First-principles data

RPA@r2SCAN gives SbB3N4 in Cm a ΔHf of -0.5 eV per atom.
DFT (PBEsol) gives ScBiTe in P4/nmm a ΔHf of -0.8 eV per atom.
optB88-vdW predicts that Ir8Li3MgGe4 in I4/mmm (remark: doubtful: it includes the strain energy of another functional's geometry) has a ΔHf of -0.2 eV per atom.
r2SCAN meta-GGA predicts that Ti4Rh4Bi3As in P-43m has a ΔHf of -0.7 eV per atom.
HSE06 hybrid DFT predicts that HfSn3S7Se in R3m (remark: doubtful: it includes the strain energy of another functional's geometry) has a ΔHf of -0.7 eV per atom.
DFT (PBEsol) gives V5TaSiC3 in P3m1 a ΔHf of -0.3 eV per atom.
SOGGA gives MnCr2Co5 in Cmmm a ΔHf of 0.0 eV per atom.
r2SCAN meta-GGA gives MgHf2N in R3m a ΔHf of -1.0 eV per atom.